First-principles data

We ran ωB97M-V/C-PCM//B3LYP-D4 on Y-O bond breaking by HF(aq) plus H3O⁺(aq) in Y2O3 modeled as an Y(OH)F(H2O)-OY(OH)2(H2O) cluster (reactants plus 3 explicit H2O, preformed etchant complex conc. 1 M, incoming group attaches to the metal first) (remark: this method missed its lab check; rough, as its top isn't a saddle; the metal has fewer neighbors than in many solids, so may react far more easily than its film; the metal may hold too few waters; ωB97M-V's barriers on metals are below measured ones; forms with a further bridge, which can be much lower, were left out) and found that its Gibbs energy of activation at 25 °C taken as the largest increase from the reactants or any preceding minimum is 71.2 kJ mol⁻¹ and its log10 of the per-bond transition state theory rate in s⁻¹ at 25 °C with 1 M preformed etchant complex is 0.3.

When In–Sb bond oxidation in In(OH)2(H2O)-SbH2 (InSb cluster model) by aqueous H2O2 (multistep oxidation in 1 M etchant with 3 extra explicit solvent waters) is calculated with r2SCAN-D4/SMD//B3LYP-D4 (remark: this method missed its lab check; the metal has fewer neighbors than in many solids, so may react far more easily than its film; the metal may hold too few waters; ωB97M-V's barriers on metals are below measured ones), the Gibbs energy of activation at 25 °C taken as the largest increase from the reactants or any preceding minimum is 63.7 kJ mol⁻¹ and the log10 of the Eyring rate constant per bond (s⁻¹) at 25 °C and 1 M etchant is 1.6.

We ran ωB97M-V/SMD//B3LYP-D4 on the aqueous oxidation of the Si-Si bond of SiH3-SiH3 (a cluster model of silicon) by H2O2 with F⁻ (3 more explicit waters, c(etchant) = 1 mol/L, etchant preassembled, oxidation in multiple steps) (remark: this method missed its lab check) and found that its Gibbs energy of activation at 25 °C taken as the largest increase from the reactants or any preceding minimum is 101.5 kJ mol⁻¹ and its log10 of the per-bond transition state theory rate in s⁻¹ at 25 °C with 1 M preformed etchant complex is -5.0.

We ran ωB97M-V/SMD//B3LYP-D4 on the aqueous oxidation of the Ge-Si bond of Ge(SiH3)(OH)2-SiH3 (a cluster model of SiGe) by H2O2 (no further explicit waters, etchant at 1 mol/L, one-step oxidation) (remark: this method missed its lab check; B3LYP-D4 and ωB97M-V disagree, so the saddle may be misplaced; a lower path may exist; probably too high, as this functional overestimates saddles with a long O-O bond; ωB97M-V's barriers for Ge and SiGe are far above those from measured etch rates) and found that its Gibbs energy of activation at 25 °C taken as the largest increase from the reactants or any preceding minimum is 159.2 kJ mol⁻¹, its log10 of the Eyring rate constant per bond (s⁻¹) at 25 °C and 1 M etchant is -15.1 and its Eyring log(k2/M⁻¹ s⁻¹) per bond at 25 °C and infinite dilution is -15.1.

When the aqueous cleavage of the Si-O bond of SiF2-O in the ring SiF2O(SiH2O)3 (a cluster model of SiO2) by water (model with 3 extra explicit waters, reacting associatively in pure water) is calculated with PBE0-D3(BJ)/SMD//B3LYP-D4 (remark: this method missed its lab check), the Gibbs energy of activation at 25 °C taken as the largest increase from the reactants or any preceding minimum is 47.3 kJ mol⁻¹ and the common logarithm of the transition-state theory (TST) rate per bond per second in pure water at 25 °C is 4.5.

When the reaction in water in which the HO2⁻ anion oxidizes the Si–H bond of SiF3-H (multistep oxidation in 1 M etchant with 3 extra explicit solvent waters) is calculated with ωB97M-V/SMD//B3LYP-D4 (remark: this method missed its lab check; probably too high, as this functional overestimates saddles with a long O-O bond), the ΔG‡(25 °C, largest rise from reactants or any earlier minimum, incl. off-path) is 86.6 kJ mol⁻¹ and the log10 of the Eyring rate constant per bond (s⁻¹) at 25 °C and 1 M etchant is -2.4.

When hydrolytic Si–N scission by liquid H2O in a Si(NHSiH3)2(NH2)-NH2 cluster representing silicon nitride (model with 3 extra explicit waters, reacting associatively in pure water) is calculated with ωB97M-V/SMD//B3LYP-D4 (remark: this method missed its lab check; ωB97M-V's Si-N barriers are far below those from measured etch rates), the Gibbs energy of activation at 25 °C taken as the largest increase from the reactants or any preceding minimum is 81.8 kJ mol⁻¹ and the common logarithm of the transition-state theory (TST) rate per bond per second in pure water at 25 °C is -1.5.

When the aqueous oxidation of the Ge-H bond of GeH(GeH3)2-H (a cluster model of germanium) by H2O2 with HF (microsolvated by 3 additional waters, 1 M etchant with its components preassociated, oxidation in a single step) is calculated with PBE0-D3(BJ)/SMD//B3LYP-D4 (remark: this method missed its lab check; B3LYP-D4 and ωB97M-V disagree, so the saddle may be misplaced; ωB97M-V's barriers for Ge and SiGe are far above those from measured etch rates), the Gibbs energy of activation at 25 °C taken as the largest increase from the reactants or any preceding minimum is 114.7 kJ mol⁻¹ and the log10 of the per-bond transition state theory rate in s⁻¹ at 25 °C with 1 M preformed etchant complex is -7.3.